Simulation summary

1. B1 muriate of potash, under biaxial strain of -2.4% in the (001) plane: PBE0@PBE calculated band-gap energy 7.23 eV [measured: unstrained KCl (rock salt, Fm-3m): band gap 8.7 eV (mostly low-temperature values)]
2. rhombohedral ordered Na0.5Li0.5Ta0.5Nb0.5O3 [R3, no. 146]: PBE0@PBE calculated band-gap energy 5.84 eV
3. tetragonal magnesium dioxide [P4_2/mnm, no. 136]: MACE-MPA-0 (machine-learned potential) atomic volume 13.2 Å³ per atom
4. cubic LuAu2In [Fm-3m, no. 225]: PBEsol enthalpy of formation -0.72 eV per atom
5. monoclinic Ti4NbN5 [C2/m, no. 12], under uniaxial strain of +2% in the [100] direction: r2SCAN electronic density of states near the Fermi level (within about 0.2 eV) 0.424 states/eV per atom
6. orthorhombic Pb7C [Amm2, no. 38]: MACE-MPA-0 (machine-learned potential) (remark: doubtful: it relaxed to a cell whose proportions differ from the given one's by over 8%) atomic volume 33.8 Å³ per atom
7. trigonal LaIn2N3 [P-3m1, no. 164]: r²SCAN+rVV10+SOC calculated band-gap energy 0.76 eV
8. orthorhombic ordered Sn0.75Ge0.25O2 [Cmmm, no. 65]: MACE-MPA-0 (machine-learned potential) energy difference ΔE with respect to the Immm ordered configuration -4.346 meV/atom